Relaxed structures from a DFT study of Be on Si's site at the 30° Shockley partial in Si (Fd-3m)

They can include metastable forms and reference structures, such as a clean host or a free molecule. Learned potentials proposed many of the starting structures, and made any amorphous part.

The defect in the dipole's cell (BeSi575, charge -2), relaxed in r2SCAN:
576
Lattice="20.5541 -18.8822 0.9265 19.5229 18.8822 -0.7957 0 0 15.3992" pbc="T T T"
Si 11.991 9.034 -0.318
Si 27.569 9.822 -0.265
Si 25.389 6.665 -0.176
Si 25.364 9.015 -0.183
Si 14.232 9.817 -0.202
Si 14.253 12.185 -0.186
Si 16.554 3.532 -0.084
Si 23.236 3.526 -0.072
Si 16.502 5.889 -0.15
Si 23.178 5.879 -0.123
Si 18.728 6.667 -0.122
Si 18.707 9.024 -0.137
Si 20.932 9.806 -0.133
Si 20.937 12.163 -0.105
Si 23.158 12.948 -0.13
Si 16.497 12.959 -0.116
Si 23.192 15.305 -0.065
Si 21.026 2.74 -0.045
Si 16.552 15.319 -0.049
Si 18.796 16.108 -0.016
Si 12.381 -0.411 0.142
Si 18.92 -0.397 0.083
Si 14.553 0.389 0.069
Si 21.126 0.385 0.062
Si 12.422 -2.779 0.267
Si 25.761 -2.743 0.25
Si 28.089 -6.656 0.403
Si 10.288 -6.037 0.436
Si 10.284 -3.728 0.437
Si 30.319 -3.438 0.431
Si 30.323 -5.827 0.505
Si 8.047 -6.729 0.556
Si 5.876 -2.773 0.672
Si 32.591 -2.707 0.819
Si 5.951 -0.392 0.85
Si 3.787 0.409 0.942
Si 39.55 -0.407 1.068
Si 37.359 0.395 1.111
Si 4.061 2.764 1.163
Si 6.33 3.531 1.244
Si 32.817 -0.361 1.251
Si 6.376 5.896 1.32
Si 33.11 3.596 1.42
Si 33.127 5.937 1.473
Si 8.625 6.651 1.52
Si 30.893 2.879 1.632
Si 28.703 6.716 1.607
Si 28.686 9.053 1.634
Si 10.876 9.845 1.581
Si 9.186 -0.624 1.718
Si 10.95 2.695 1.682
Si 13.137 5.882 1.681
Si 26.508 5.89 1.74
Si 15.356 9.033 1.736
Si 13.175 3.518 1.763
Si 26.56 3.536 1.781
Si 19.846 5.88 1.812
Si 15.369 6.67 1.759
Si 22.064 6.662 1.802
Si 22.039 9.015 1.789
Si 17.589 9.812 1.784
Si 24.256 9.797 1.751
Si 24.253 12.147 1.776
Si 17.603 12.172 1.811
Si 19.835 12.954 1.83
Si 28.821 -0.372 1.936
Si 24.48 0.387 1.943
Si 17.684 2.744 1.864
Si 24.359 2.743 1.855
Si 19.902 3.525 1.869
Si 19.884 15.312 1.9
Si 22.111 16.106 1.885
Si 15.599 -0.4 2.043
Si 22.275 -0.399 1.983
Si 11.247 0.368 2.038
Si 17.805 0.391 2.005
Si 17.956 -16.118 2.09
Si 20.182 -15.322 2.078
Si 20.235 -12.964 2.15
Si 20.181 -3.535 2.115
Si 15.726 -2.754 2.13
Si 22.398 -2.753 2.12
Si 15.815 -12.163 2.202
Si 22.465 -12.179 2.168
Si 15.819 -9.814 2.229
Si 22.486 -9.819 2.198
Si 18.034 -9.028 2.193
Si 24.718 -9.038 2.245
Si 18.015 -6.675 2.181
Si 24.711 -6.675 2.223
Si 13.57 -5.907 2.244
Si 20.232 -5.891 2.171
Si 13.528 -3.553 2.194
Si 26.906 -3.521 2.218
Si 30.887 0.618 2.248
Si 11.387 -9.068 2.348
Si 26.942 -5.885 2.301
Si 9.169 -2.884 2.329
Si 29.131 -2.697 2.298
Si 29.2 -9.849 2.403
Si 11.374 -6.73 2.372
Si 31.448 -6.654 2.462
Si 6.942 -5.957 2.501
Si 6.96 -3.618 2.547
Si 33.698 -5.898 2.659
Si 33.736 -3.532 2.727
Si 7.257 0.366 2.698
Si 36.008 -2.77 2.813
Si 2.718 -0.406 2.861
Si 0.528 0.398 2.911
Si 36.285 -0.414 3.031
Si 34.116 0.381 3.109
Si 7.476 2.707 3.152
Si 34.19 2.762 3.301
Si 32.027 6.709 3.421
Si 9.747 3.434 3.538
Si 29.797 3.712 3.539
Si 9.753 5.827 3.479
Si 29.785 6.021 3.544
Si 11.992 9.033 3.534
Si 11.989 6.652 3.58
Si 14.231 9.818 3.65
Si 27.582 9.811 3.586
Si 14.32 2.737 3.73
Si 27.656 2.768 3.716
Si 16.496 5.884 3.701
Si 23.186 5.88 3.725
Si 18.723 6.665 3.729
Si 25.397 6.67 3.673
Si 18.706 9.024 3.712
Si 25.369 9.021 3.666
Si 20.931 9.807 3.717
Si 14.249 12.188 3.673
Si 20.943 12.165 3.744
Si 16.493 12.958 3.74
Si 23.167 12.95 3.718
Si 27.706 0.399 3.847
Si 21.032 2.741 3.804
Si 16.547 3.526 3.769
Si 23.242 3.526 3.778
Si 16.542 15.318 3.816
Si 23.213 15.309 3.781
Si 18.784 16.107 3.839
Si 18.957 -0.395 3.922
Si 25.529 -0.395 3.918
Si 21.161 0.388 3.903
Si 21.271 -16.116 3.995
Si 16.876 -15.319 4.041
Si 23.514 -15.322 4.022
Si 19.057 -2.75 4.029
Si 12.227 -0.429 4.049
Si 14.44 0.386 3.951
Si 16.912 -12.962 4.109
Si 23.573 -12.962 4.096
Si 19.131 -12.175 4.085
Si 19.143 -9.817 4.115
Si 21.367 -9.033 4.119
Si 21.351 -6.676 4.105
Si 16.902 -5.893 4.107
Si 23.577 -5.896 4.133
Si 16.85 -3.54 4.054
Si 23.53 -3.539 4.068
Si 12.415 -2.775 4.125
Si 25.75 -2.744 4.108
Si 25.816 -12.186 4.162
Si 12.506 -9.84 4.244
Si 25.844 -9.818 4.184
Si 14.711 -9.032 4.164
Si 14.692 -6.683 4.157
Si 28.084 -9.036 4.301
Si 28.093 -6.655 4.253
Si 10.244 -5.916 4.294
Si 10.225 -3.555 4.301
Si 30.342 -3.445 4.289
Si 8.044 -6.726 4.409
Si 30.332 -5.834 4.351
Si 5.917 -2.792 4.514
Si 6.133 -0.429 4.638
Si 32.629 -2.729 4.655
Si 3.925 0.391 4.746
Si 30.935 0.613 4.709
Si 32.991 -0.398 5.017
Si 39.49 -0.406 4.954
Si 37.297 0.394 5.017
Si 4.081 2.756 5.003
Si 6.344 3.521 5.078
Si 6.384 5.889 5.162
Si 33.132 3.605 5.255
Si 33.135 5.943 5.325
Si 30.928 2.864 5.377
Si 8.63 6.649 5.365
Si 10.875 9.848 5.431
Si 10.923 2.681 5.547
Si 13.127 5.871 5.536
Si 28.7 6.718 5.51
Si 28.686 9.055 5.506
Si 13.159 3.502 5.618
Si 26.551 3.541 5.646
Si 26.503 5.894 5.597
Si 15.362 6.662 5.61
Si 22.066 6.662 5.649
Si 15.355 9.026 5.585
Si 22.038 9.015 5.638
Si 17.589 9.807 5.634
Si 24.254 9.795 5.602
Si 24.248 12.144 5.631
Si 28.992 -0.351 5.706
Si 17.688 2.745 5.711
Si 24.351 2.744 5.714
Si 19.905 3.526 5.718
Si 19.848 5.881 5.66
Si 17.607 12.167 5.66
Si 19.838 12.953 5.677
Si 19.89 15.311 5.745
Si 22.119 16.107 5.725
Si 15.633 -0.4 5.849
Si 17.829 0.392 5.828
Si 24.449 0.389 5.841
Si 20.176 -15.32 5.935
Si 22.252 -0.4 5.858
Si 17.948 -16.118 5.954
Si 20.232 -12.962 6.004
Si 15.821 -12.159 6.05
Si 22.462 -12.174 6.021
Si 22.486 -9.813 6.049
Si 18.036 -9.027 6.045
Si 18.014 -6.674 6.035
Si 20.231 -5.891 6.024
Si 13.534 -3.557 6.043
Si 20.178 -3.536 5.967
Si 15.731 -2.755 5.972
Si 22.394 -2.753 5.974
Si 11.09 0.349 5.99
Si 15.82 -9.81 6.08
Si 24.72 -9.031 6.097
Si 24.718 -6.667 6.074
Si 13.575 -5.91 6.086
Si 26.952 -5.873 6.15
Si 26.923 -3.504 6.069
Si 29.161 -2.685 6.143
Si 11.387 -9.071 6.174
Si 11.378 -6.734 6.173
Si 29.202 -9.849 6.253
Si 31.443 -6.651 6.321
Si 9.143 -2.874 6.308
Si 6.935 -5.959 6.356
Si 6.942 -3.622 6.426
Si 33.691 -5.892 6.519
Si 33.724 -3.524 6.604
Si 35.99 -2.762 6.676
Si 2.777 -0.405 6.656
Si 0.584 0.397 6.72
Si 7.091 0.394 6.653
Si 36.153 -0.397 6.929
Si 9.142 -0.621 6.964
Si 33.944 0.413 7.038
Si 7.447 2.725 7.023
Si 34.152 2.777 7.17
Si 9.745 5.832 7.333
Si 32.028 6.71 7.275
Si 9.732 3.443 7.394
Si 29.866 3.536 7.397
Si 29.829 5.896 7.389
Si 11.984 6.653 7.431
Si 11.991 9.034 7.384
Si 27.569 9.823 7.437
Si 25.389 6.665 7.53
Si 25.364 9.015 7.517
Si 14.232 9.814 7.497
Si 14.254 12.181 7.521
Si 14.333 2.737 7.577
Si 27.671 2.76 7.563
Si 16.553 3.533 7.617
Si 23.236 3.526 7.634
Si 16.501 5.89 7.551
Si 23.178 5.879 7.577
Si 18.728 6.668 7.579
Si 18.706 9.025 7.563
Si 20.931 9.806 7.568
Si 20.937 12.164 7.596
Si 23.157 12.949 7.57
Si 16.497 12.957 7.585
Si 23.191 15.306 7.636
Si 25.648 -0.389 7.738
Si 27.867 0.413 7.66
Si 21.026 2.739 7.656
Si 16.55 15.317 7.662
Si 18.795 16.108 7.683
Si 21.284 -16.116 7.84
Si 12.38 -0.411 7.842
Si 18.919 -0.397 7.784
Si 14.552 0.389 7.77
Si 21.125 0.385 7.766
Si 16.854 -15.323 7.9
Si 23.524 -15.324 7.862
Si 23.579 -12.964 7.94
Si 19.126 -12.176 7.937
Si 16.843 -3.538 7.906
Si 23.539 -3.531 7.915
Si 19.051 -2.751 7.881
Si 16.904 -12.964 7.964
Si 25.821 -12.191 8.007
Si 19.144 -9.818 7.965
Si 25.845 -9.822 8.032
Si 14.705 -9.036 8.016
Si 21.368 -9.032 7.97
Si 14.682 -6.686 8.01
Si 21.357 -6.673 7.954
Si 16.892 -5.892 7.959
Si 23.583 -5.89 7.983
Si 12.422 -2.779 7.967
Si 25.764 -2.74 7.959
Si 12.492 -9.826 8.095
Si 28.083 -9.035 8.15
Si 28.09 -6.653 8.106
Si 10.288 -6.036 8.136
Si 10.284 -3.728 8.137
Si 30.324 -5.824 8.207
Si 30.332 -3.432 8.156
Si 8.047 -6.728 8.256
Si 5.875 -2.773 8.372
Si 32.603 -2.698 8.529
Si 5.95 -0.391 8.55
Si 3.785 0.409 8.642
Si 39.547 -0.406 8.765
Si 37.356 0.394 8.821
Si 4.061 2.764 8.863
Si 6.33 3.531 8.944
Si 32.805 -0.354 8.968
Si 6.375 5.896 9.02
Si 33.101 3.593 9.14
Si 33.128 5.932 9.181
Si 8.625 6.651 9.219
Si 28.707 6.71 9.315
Si 28.688 9.047 9.331
Si 10.874 9.85 9.281
Si 9.186 -0.624 9.419
Si 10.95 2.695 9.382
Si 30.904 2.827 9.364
Si 13.136 5.882 9.382
Si 26.512 5.885 9.441
Si 15.355 9.034 9.438
Si 13.175 3.518 9.463
Si 26.568 3.531 9.504
Si 19.846 5.88 9.512
Si 15.368 6.671 9.46
Si 22.065 6.662 9.503
Si 22.039 9.015 9.489
Si 17.589 9.812 9.485
Si 24.256 9.797 9.452
Si 24.253 12.146 9.476
Si 17.602 12.172 9.514
Si 19.833 12.955 9.53
Si 17.684 2.744 9.565
Si 24.365 2.741 9.557
Si 19.903 3.525 9.57
Si 19.881 15.313 9.602
Si 22.108 16.107 9.584
Si 15.6 -0.4 9.743
Si 22.287 -0.398 9.68
Si 28.878 -0.35 9.665
Si 11.246 0.368 9.739
Si 17.805 0.391 9.706
Si 24.495 0.387 9.652
Si 17.954 -16.118 9.799
Si 20.18 -15.322 9.779
Si 20.184 -3.534 9.814
Si 15.726 -2.754 9.83
Si 22.402 -2.752 9.821
Si 20.235 -12.964 9.851
Si 15.814 -12.164 9.905
Si 22.465 -12.178 9.868
Si 15.819 -9.814 9.93
Si 22.486 -9.818 9.898
Si 18.034 -9.028 9.893
Si 24.718 -9.036 9.945
Si 18.016 -6.674 9.88
Si 24.713 -6.673 9.924
Si 13.57 -5.907 9.944
Si 20.233 -5.889 9.871
Si 13.528 -3.554 9.893
Si 26.915 -3.513 9.923
Si 11.387 -9.069 10.049
Si 26.943 -5.878 10.004
Si 9.169 -2.885 10.029
Si 29.134 -2.681 10.012
Si 29.2 -9.848 10.104
Si 11.375 -6.731 10.071
Si 30.94 0.601 10.083
Si 31.446 -6.648 10.169
Si 6.942 -5.957 10.201
Si 6.96 -3.618 10.247
Si 33.696 -5.892 10.359
Si 33.73 -3.529 10.443
Si 7.256 0.366 10.398
Si 36.001 -2.764 10.517
Si 2.712 -0.405 10.56
Si 0.521 0.397 10.612
Si 36.274 -0.41 10.735
Si 34.104 0.365 10.839
Si 7.476 2.707 10.852
Si 34.178 2.75 11.02
Si 32.023 6.707 11.126
Si 9.747 3.435 11.237
Si 9.752 5.827 11.178
Si 29.789 5.995 11.245
Si 11.991 9.035 11.234
Si 29.829 3.686 11.278
Si 11.988 6.654 11.279
Si 27.584 9.807 11.285
Si 14.32 2.737 11.43
Si 27.684 2.749 11.423
Si 16.496 5.885 11.401
Si 23.189 5.878 11.424
Si 18.724 6.666 11.429
Si 25.401 6.668 11.374
Si 18.706 9.024 11.412
Si 25.37 9.018 11.365
Si 14.229 9.822 11.351
Si 20.931 9.807 11.416
Si 14.245 12.192 11.375
Si 20.943 12.165 11.443
Si 16.49 12.961 11.441
Si 23.166 12.95 11.417
Si 21.036 2.741 11.503
Si 16.547 3.526 11.469
Si 23.246 3.524 11.479
Si 16.537 15.321 11.516
Si 23.212 15.309 11.48
Si 18.78 16.108 11.54
Si 18.963 -0.395 11.621
Si 25.569 -0.387 11.618
Si 21.168 0.387 11.601
Si 27.761 0.383 11.595
Si 21.269 -16.116 11.696
Si 16.86 -15.322 11.746
Si 23.512 -15.322 11.722
Si 19.06 -2.75 11.729
Si 12.227 -0.429 11.748
Si 14.441 0.386 11.65
Si 16.911 -12.965 11.812
Si 23.572 -12.963 11.796
Si 19.129 -12.175 11.785
Si 19.143 -9.818 11.815
Si 21.367 -9.033 11.819
Si 21.353 -6.676 11.804
Si 16.903 -5.893 11.806
Si 23.578 -5.894 11.833
Si 16.852 -3.54 11.754
Si 23.537 -3.536 11.767
Si 12.416 -2.775 11.824
Si 25.756 -2.738 11.813
Si 25.815 -12.186 11.862
Si 12.507 -9.844 11.944
Si 25.843 -9.818 11.884
Si 14.71 -9.032 11.865
Si 14.693 -6.683 11.856
Si 28.082 -9.033 12
Si 28.094 -6.654 11.955
Si 10.244 -5.917 11.993
Si 10.225 -3.556 12.001
Si 30.343 -3.428 12.001
Si 8.045 -6.729 12.107
Si 30.326 -5.816 12.052
Si 5.916 -2.792 12.214
Si 6.13 -0.429 12.337
Si 32.624 -2.682 12.35
Si 3.922 0.391 12.445
Be 30.911 0.6 12.447
Si 39.483 -0.405 12.658
Si 32.851 -0.341 12.687
Si 37.289 0.392 12.721
Si 4.08 2.756 12.702
Si 6.343 3.521 12.777
Si 6.384 5.889 12.861
Si 33.078 3.597 12.953
Si 33.136 5.929 13.022
Si 30.928 2.712 13.072
Si 8.63 6.65 13.064
Si 10.874 9.852 13.13
Si 10.923 2.681 13.247
Si 13.127 5.871 13.235
Si 28.704 6.713 13.204
Si 28.688 9.049 13.205
Si 13.159 3.503 13.317
Si 26.561 3.535 13.339
Si 26.507 5.888 13.296
Si 15.362 6.663 13.31
Si 22.067 6.661 13.348
Si 15.354 9.027 13.284
Si 22.039 9.014 13.337
Si 17.589 9.807 13.333
Si 24.255 9.794 13.3
Si 24.249 12.143 13.33
Si 29.116 -0.307 13.436
Si 17.689 2.745 13.41
Si 24.36 2.742 13.413
Si 19.906 3.526 13.416
Si 19.849 5.881 13.359
Si 17.606 12.168 13.358
Si 19.838 12.953 13.376
Si 19.89 15.312 13.443
Si 22.119 16.107 13.424
Si 15.635 -0.4 13.548
Si 17.832 0.392 13.525
Si 24.459 0.386 13.532
Si 20.171 -15.322 13.635
Si 22.26 -0.399 13.556
Si 17.943 -16.119 13.653
Si 20.23 -12.964 13.703
Si 15.816 -12.159 13.748
Si 22.459 -12.176 13.721
Si 22.484 -9.817 13.748
Si 18.036 -9.026 13.744
Si 18.015 -6.673 13.734
Si 20.232 -5.89 13.723
Si 13.535 -3.557 13.742
Si 20.181 -3.535 13.666
Si 15.732 -2.755 13.671
Si 22.397 -2.753 13.672
Si 11.09 0.349 13.689
Si 15.822 -9.811 13.779
Si 24.716 -9.036 13.796
Si 24.714 -6.674 13.772
Si 13.575 -5.91 13.786
Si 26.944 -5.877 13.848
Si 26.93 -3.513 13.768
Si 29.14 -2.651 13.841
Si 11.387 -9.072 13.873
Si 11.379 -6.736 13.872
Si 29.202 -9.848 13.951
Si 31.442 -6.646 14.014
Si 9.143 -2.874 14.007
Si 6.936 -5.96 14.055
Si 6.942 -3.623 14.125
Si 33.685 -5.877 14.218
Si 33.716 -3.505 14.282
Si 35.982 -2.754 14.374
Si 2.776 -0.405 14.357
Si 0.582 0.397 14.421
Si 7.091 0.394 14.352
Si 36.135 -0.393 14.633
Si 9.142 -0.621 14.662
Si 33.918 0.404 14.68
Si 7.447 2.725 14.722
Si 34.142 2.768 14.845
Si 29.871 3.536 15.033
Si 9.745 5.833 15.032
Si 32.025 6.709 14.965
Si 9.732 3.444 15.093
Si 29.827 5.891 15.089
Si 11.984 6.654 15.129
Si 27.855 0.397 15.306
Si 14.333 2.737 15.276
Si 27.68 2.752 15.258
Si 25.643 -0.39 15.44
Si 21.283 -16.116 15.538
Si 16.843 -15.326 15.596
Si 23.524 -15.324 15.562
Si 23.578 -12.964 15.639
Si 19.123 -12.178 15.636
Si 16.843 -3.538 15.606
Si 23.537 -3.534 15.615
Si 19.051 -2.751 15.58
Si 16.901 -12.967 15.659
Si 25.821 -12.192 15.706
Si 19.143 -9.82 15.664
Si 25.845 -9.823 15.731
Si 14.704 -9.036 15.714
Si 21.366 -9.034 15.67
Si 14.682 -6.686 15.709
Si 21.355 -6.675 15.654
Si 16.893 -5.892 15.658
Si 23.581 -5.893 15.681
Si 12.492 -9.827 15.794
Si 28.083 -9.037 15.849
